Within PBEsol, RuSi<sub>2</sub> [Fm-3m] is found to have a ρ<sub>calc</sub> of 5.858 g cm⁻³, a mean nearest-neighbour distance of 2.437 Å, a cell parameter a of 5.628 Å and a Ru-site bond length averaged over the 8 nearest neighbours of 2.437 Å.
Within PBE+D3(BJ), ReMoS<sub>2</sub>Se<sub>2</sub> [P3m1] is found to have a ρ<sub>calc</sub> of 7.682 g cm⁻³, a mean nearest-neighbour distance of 2.438 Å, a cell parameter a of 3.183 Å, a c-axis lattice parameter of 12.42 Å and a Re-site bond length averaged over the 6 nearest neighbours of 2.472 Å.